Calculations on the (001) surface of LiNi4O5 in I4/m with r2SCAN meta-GGA yield a specific surface energy of 1.06 J m⁻².
Calculations on La2InO2 in I4/mmm with HSE06 hybrid DFT yield a calculated electronic band gap of 0.14 eV.